crystal & space group & system & method & remark & formation energy [eV] \\
\hline
Sn2CdPbSe4 & Pmmm & neutral lead antisite on the selenium site (next to 2 Cd and 4 Sn), 32-atom cell, from the pure elements & LDA & doubtful: it includes the strain energy of another functional's geometry & 1.69 \\
Zn3MgSSe3 & P3m1 & neutral missing zinc atom (next to 4 Se), 32-atom cell, from the pure elements & SCAN+rVV10 & doubtful: it includes the strain energy of another functional's geometry & 3.77 \\
Pt4HfS4Se6 & C2/m & neutral missing sulfur atom (next to 2 Hf and 1 Pt), 30-atom cell, from the pure elements & HSE06+D3(BJ) & doubtful: it includes the strain energy of another functional's geometry & 2.84 \\
Al2Ga5ScN8 & Cm & neutral missing nitrogen atom (site 4 of 8), 32-atom cell, from the pure elements & SCAN & doubtful: it includes the strain energy of another functional's geometry & 5.00 \\